Formula & Functional & Remark & Shortest interatomic distance to Cu at the top of the lowest hopping barrier [Å] & Elevation above the unadsorbed surface's outermost atom at the activated state of the easiest hop [Å] & Bader charge at the saddle point of the lowest-barrier hop [e] & abs(μ$_{spin}$) on the adatom (Hirshfeld, easiest-hop saddle) [μ_B] \\
\hline
a single Cu adatom on Cu(111) with Ag in a quarter of its top layer & r²SCAN+rVV10 & the added element's arrangement is assumed & 2.21 & 1.56 & 0.09 & 0.00 \\